{"compound": "interstitial hydrogen in low-density amorphous InGaZnO4 (5.53 g/cm³)", "system": "simulation cell of 168 atoms, sample ID 3, Fermi level at the conduction band bottom, energies vs. ½H2", "method": "HISS", "remark": "a learned potential made the glass; the activation energy is too high, to judge by measurements; the highest saddle's energy is only estimated", "combined formation (lowest) and long-range migration energy, E_f + E_b, in the +1 charge state [eV]": 0.77}